First-principles data

crystal & space group & system & theory & electron complexity factor at 600 K and n = 10²¹ cm⁻³ & best-to-worst-axis S²σ ratio at 600 K, at the electron concentration that maximises the best-axis S²σ & p-type Fermi surface complexity factor N$_v$*K* (10²¹ cm⁻³, 600 K) & p-type PF_best/PF_worst at 600 K and the optimal doping for the best axis \\
\hline
PdFeCa$_2$H$_6$ & Fm$\bar{3}$m & temperature: 600, doping: 21 & r2SCAN meta-GGA & 3.1 & 1.0 & 12.8 & 1.0 \\
marcasite FeS2 & Pnnm & temperature: 600, doping: 21 & r2SCAN meta-GGA & 10.4 & 1.4 & 4.6 & 1.7 \\
pyrite-type PtP$_2$ & Pa$\bar{3}$ & temperature: 600, doping: 21 & r2SCAN meta-GGA & 5.0 & 1.0 & 8.6 & 1.0 \\